Crystal, Space group, Theory, Lightness in the CIE L*a*b* color space, a* coordinate in CIELAB color space, CIELAB b*, C*
orthorhombic Ni4Pr3Ge4, Immm, DFT-r2SCAN, 76, 3, 7, 8